gaseous BH3(AsH3)⁺, doublet, cation of: (arsine)trihydridoboron by ωB97X-D3(BJ) -> highest Hirshfeld spin population on one lone H on the central B 0.18, Hirshfeld spin population on the arsine ligand 0.09
gaseous BH3(NMe3)⁺, doublet, cation of: trihydrido(trimethylamine)boron by ωB97X-D3(BJ) -> highest Hirshfeld spin population on one lone H on the central B 0.23, Hirshfeld spin population on the trimethylamine ligand 0.09